At the r2SCAN meta-GGA level, CaMnBeP2 in P3m1 shows a net magnetization of 0.00 μ_B/atom.

According to r2SCAN meta-GGA, the (100) surface of TiMnRu2 in Fm-3m has a surface formation energy of 2.61 J m⁻².

At the r²SCAN+rVV10 level, TaAs in I4$_1$md, No. 109 shows a formation energy from the elements of -0.66 eV per atom.

According to r²SCAN+rVV10, SnMgLa$_2$Te$_6$ in P6$_3$/mmc, No. 194 has a computed band gap of 0.10 eV.